First-principles data

GGA-PBEsol run on CuAl (C2/m), Ni_{Al}, the 4i Al site whose nearest neighbor is Cu at 2.43 Å, cell with β = 125° (remark: not checked against measurements) finished: defect formation energy relative to the lowest-energy Ni site at the Cu-rich limit where a native defect becomes spontaneous = 1.16 eV, defect formation energy relative to the lowest-energy Ni site at the Al-rich limit where a native defect becomes spontaneous = 2.09 eV, ΔEf relative to the most stable Ni site (midpoint chemical potentials) = 1.63 eV
RPBE run on Al3Nb (I4/mmm), Ni_{Nb}, D022 structure (remark: not checked against measurements) finished: defect formation energy relative to the lowest-energy Ni site at the Al-rich limit where a native defect becomes spontaneous = 0.00 eV, defect formation energy relative to the lowest-energy Ni site at the Nb-rich limit where a native defect becomes spontaneous = 2.25 eV, ΔEf relative to the most stable Ni site (midpoint chemical potentials) = 0.34 eV
RPBE run on CoSi2 (Fm-3m), Ni_{Co} (remark: not checked against measurements) finished: defect formation energy relative to the lowest-energy Ni site at the Co-rich limit where a native defect becomes spontaneous = 0.00 eV, defect formation energy relative to the lowest-energy Ni site at the Si-rich limit where a native defect becomes spontaneous = 0.00 eV, ΔEf relative to the most stable Ni site (midpoint chemical potentials) = 0.00 eV
r²SCAN run on RuAl (Pm-3m), Ni_{Ru} (remark: not checked against measurements) finished: defect formation energy relative to the lowest-energy Ni site at the Ru-rich limit where a native defect becomes spontaneous = 0.00 eV, defect formation energy relative to the lowest-energy Ni site at the Al-rich limit where a native defect becomes spontaneous = 0.00 eV, ΔEf relative to the most stable Ni site (midpoint chemical potentials) = 0.00 eV
RPBE run on Ru2Al3 (I4/mmm), Ni_{Ru} (remark: not checked against measurements) finished: defect formation energy relative to the lowest-energy Ni site at the Ru-rich limit where a native defect becomes spontaneous = 0.86 eV, defect formation energy relative to the lowest-energy Ni site at the Al-rich limit where a native defect becomes spontaneous = 0.00 eV, ΔEf relative to the most stable Ni site (midpoint chemical potentials) = 0.00 eV
RPBE run on Al3Zr (I4/mmm), Ni on Al's site, the 4d Al site, D023 structure (remark: not checked against measurements) finished: defect formation energy relative to the lowest-energy Ni site at the Al-rich limit where a native defect becomes spontaneous = 1.06 eV, defect formation energy relative to the lowest-energy Ni site at the Zr-rich limit where a native defect becomes spontaneous = 0.30 eV, ΔEf relative to the most stable Ni site (midpoint chemical potentials) = 0.30 eV
r²SCAN run on VSi2 (P6222), Ni on V's site (remark: not checked against measurements) finished: defect formation energy relative to the lowest-energy Ni site at the V-rich limit where a native defect becomes spontaneous = 1.92 eV, defect formation energy relative to the lowest-energy Ni site at the Si-rich limit where a native defect becomes spontaneous = 0.00 eV, ΔEf relative to the most stable Ni site (midpoint chemical potentials) = 0.00 eV
RPBE run on CuAl2 (I4/mcm), Ni_{Al} (remark: not checked against measurements) finished: defect formation energy relative to the lowest-energy Ni site at the Cu-rich limit where a native defect becomes spontaneous = 0.65 eV, defect formation energy relative to the lowest-energy Ni site at the Al-rich limit where a native defect becomes spontaneous = 1.78 eV, ΔEf relative to the most stable Ni site (midpoint chemical potentials) = 1.22 eV
GGA-PBEsol run on Al3Ti (I4/mmm), Ni_{Al}, the 4d Al site, D022 structure (remark: not checked against measurements) finished: defect formation energy relative to the lowest-energy Ni site at the Al-rich limit where a native defect becomes spontaneous = 1.42 eV, defect formation energy relative to the lowest-energy Ni site at the Ti-rich limit where a native defect becomes spontaneous = 0.00 eV, ΔEf relative to the most stable Ni site (midpoint chemical potentials) = 0.17 eV
r²SCAN run on Mo3Al (Pm-3n), Ni_{Mo} (remark: not checked against measurements) finished: defect formation energy relative to the lowest-energy Ni site at the Mo-rich limit where a native defect becomes spontaneous = 1.89 eV, defect formation energy relative to the lowest-energy Ni site at the Al-rich limit where a native defect becomes spontaneous = 0.00 eV, ΔEf relative to the most stable Ni site (midpoint chemical potentials) = 0.51 eV
r²SCAN run on TaSi2 (P6222), Ni on Ta's site (remark: not checked against measurements) finished: defect formation energy relative to the lowest-energy Ni site at the Ta-rich limit where a native defect becomes spontaneous = 3.92 eV, defect formation energy relative to the lowest-energy Ni site at the Si-rich limit where a native defect becomes spontaneous = 0.00 eV, ΔEf relative to the most stable Ni site (midpoint chemical potentials) = 0.80 eV
GGA-PBEsol run on PtSi (Pnma), Ni_{Pt} (remark: not checked against measurements; the crystal distorts easily, so it may depend on the cell) finished: defect formation energy relative to the lowest-energy Ni site at the Pt-rich limit where a native defect becomes spontaneous = 0.00 eV, defect formation energy relative to the lowest-energy Ni site at the Si-rich limit where a native defect becomes spontaneous = 0.00 eV, ΔEf relative to the most stable Ni site (midpoint chemical potentials) = 0.00 eV